DFT results

Formula & Case & Theory & Remark & Spin-up minus spin-down s-electron count in the atomic PAW sphere [electrons] & p-projected spin density integrated over the atomic PAW sphere [electrons] \\
\hline
amorphous InGaZnO4 (cooled at 3 K/ps) & O atom (neighbours Ga at 1.86 Å (which has 3 O), Zn at 1.95 Å (4 O), Zn at 2.09 Å (5 O), In at 2.27 Å (6 O); 3.51 Å from the defect) at an O vacancy holding one H (charge 0; as H on metal; the missing O was bonded to 1 In, 1 Ga and 1 Zn; nearest metals Ga at 2.0 Å, In at 2.0 Å, Zn at 2.1 Å, Zn at 2.8 Å and Ga at 3.0 Å) & HSE06 on r²SCAN geometries & a learned potential made the glass; it may ionize in a larger cell; this form is never the stable one in HSE06 & 0.005 & 0.034 \\
amorphous phase of In-Ga-Zn-O with 1:3:6 cation stoichiometry & O atom (neighbours Zn at 1.96 Å (which has 4 O), Zn at 1.97 Å (4 O), Zn at 1.98 Å (4 O), Zn at 2.10 Å (4 O); 2.47 Å from the defect) at interstitial H (charge 0; as H on metal; nearest metals Zn at 1.7 Å, In at 2.3 Å, Zn at 2.5 Å, Ga at 2.6 Å and Ga at 3.2 Å) & r²SCAN & a learned potential made the glass; the structure isn't a minimum in HSE06; this form is never the stable one in HSE06 & 0.004 & 0.071 \\